orthorhombic Ti6AlSnO (Pmn21, orthorhombic), (010) surface by r2SCAN → E_surf 1.74 J/m²
monoclinic Ge8Se7S (Cc, monoclinic), (010) surface by r2SCAN+rVV10 → E_surf 0.44 J/m²
Mg15Hf16ZrN32 (P-4m2), (001) surface by r2SCAN → E_surf 1.41 J/m²
orthorhombic Ba3Sn(PF6)8 (Amm2, orthorhombic), (001) surface by r2SCAN+rVV10 → E_surf 0.11 J/m²
Co3CuSi4 (R3), (10-11) surface, no spin by r2SCAN → E_surf 1.29 J/m²
orthorhombic Ca3Lu2Ge5 (Pnma, orthorhombic), (201) surface by r2SCAN → E_surf 0.95 J/m²
monoclinic PbCu2O2 (C2/c, monoclinic), (11-2) surface by r2SCAN → E_surf 0.48 J/m²
B2AsP (P-4m2), (212) surface by r2SCAN → E_surf 1.82 J/m²
hexagonal BaTcO3, (11-22) surface by r2SCAN → E_surf 1.44 J/m²
NbZn2Al (P4/mmm), (110) surface by r2SCAN → E_surf 2.12 J/m²
monoclinic Ag2Mg2AlV3O12 (Cc, monoclinic), (130) surface by PBEsol (remark: perhaps lowered by a distortion) → E_surf 0.75 J/m²
Pm2Zr2O7 (Fd-3m), (110) surface by r2SCAN → E_surf 1.41 J/m²
hexagonal Ti2Co3Si (P63/mmc, hexagonal), (10-10) surface by r2SCAN → E_surf 2.70 J/m²
tetragonal Tb15P14 (I4/m, tetragonal), (001) surface by r2SCAN → E_surf 0.82 J/m²
trigonal Ni2Ga2Al (P-3m1, trigonal), (11-20) surface, NSP calculation by PBEsol → E_surf 1.62 J/m²
trigonal CsCuPd3Se4 (P3m1, trigonal), (10-11) surface by r2SCAN+rVV10 (remark: may be polar) → E_surf 0.54 J/m²
monoclinic Ca7AgZn8O16 (Pm, monoclinic), (100) surface by r2SCAN (remark: may be polar) → E_surf 1.26 J/m²
cubic TlInCl2 (Fm-3m, cubic), (211) surface by r2SCAN+rVV10 → E_surf 0.29 J/m²
monoclinic NiAl5O9 (Cc, monoclinic), (11-1) surface by r2SCAN+U → E_surf 1.89 J/m²
tetragonal SrLaAlGeO6 (P4mm, tetragonal), (001) surface by PBEsol (remark: may be polar) → E_surf 1.40 J/m²
trigonal ZnGeTe2 (P3m1, trigonal), (01-13) surface by r2SCAN+rVV10 → E_surf 0.47 J/m²
Co2SiP (C2/m), (100) surface, no spin by r2SCAN → E_surf 1.70 J/m²
tetragonal LaAg35 (P4/mmm, tetragonal), (100) surface by r2SCAN → E_surf 0.98 J/m²
rhombohedral BaSn2Bi (R-3m, rhombohedral), (01-12) surface by r2SCAN+rVV10 → E_surf 0.57 J/m²